r2SCAN with spin–orbit coupling predicts that holes in Sc6WO12 (R-3) has a Seebeck coefficient at 900 K (doping 1e+18 per cm³) of 836 μV/K, a Seebeck coefficient at 900 K (doping 1e+19 per cm³) of 638 μV/K, a Seebeck coefficient at 900 K (doping 1e+20 per cm³) of 440 μV/K and a Seebeck coefficient at 900 K (doping 1e+21 per cm³) of 245 μV/K.

r2SCAN predicts that LaVO4 (P21/c) has a nearest neighbours (V–O) of 1.69 Å and a nearest neighbours (La–O) of 2.50 Å.